Simulation summary

Mg27PtSe26 (F-43m) by HSEsol → cell volume per atom 26 Å³/atom
Heusler Pd2HfAl (Fm-3m) by DFT-r2SCAN → cell volume per atom 16 Å³/atom
Zn6In5GaAs6Te6 (Pm), (010) face by r²SCAN+rVV10 → E_surf 0.7 J m⁻²
NaCuZnTe2 (P3m1), interstitial H by r²SCAN, against HSE06's band edges → donor ionisation energy (EC − ED) 0.88 eV, acceptor level above the VBM 0.26 eV, deepest defect level measured from the nearest band edge 0.26 eV